compound & space group & system & functional & remark & net moment [μB per atom] \\
\hline
TiCo2Ge & #225 & (110) surface, 8.2 Å film & LDA & - & 0.0 \\
Ni5Ge & #65 & - & HISS & doubtful: the cells may be in different spin or electronic states, so their differences needn't come from the stated change & 0.6 \\
CrFe2Al & P4/mmm & (110) surface, 3.9 Å film & rev-vdW-DF2 & doubtful & 0.3 \\
TiAg2Al & P4/mmm & (110) surface, 4.2 Å film & r²SCAN & - & 0.4 \\
FeMnCo2Ni8 & #162 & - & PBEsol & - & 1.1 \\
V2CdCl6 & #12 & sheet, 1 layer & r²SCAN & not the ground state & 0.7 \\
MnFe3Co & #8 & (010) surface, 7.9 Å film & r²SCAN & - & 2.8 \\
PbMn2Br6 & C2/m & sheet, 1 layer & r2SCAN+D3(BJ) & - & 1.1 \\